DFT results

Task: estimate the revPBE result for rhombohedral MgO2Zn (R-3m, no. 166) (remark: doubtful: it includes the strain energy of another functional's geometry).
Answer: energy relative to the Cmmm (form 1) structure 42.08 meV/atom